Simulation summary

With DFT-r2SCAN, we obtain for Y3Ag4Ge4 (Immm) a plasma frequency of 2.95 eV, a rms Fermi velocity of 5.62 ×10⁵ m/s, a resistivity times mean free path of 34.4 ×10⁻¹⁶ Ω m², a lowest plasma frequency of 2.17 eV, a highest plasma frequency of 3.73 eV and a resistivity times mean free path along best axis of 24.0 ×10⁻¹⁶ Ω m².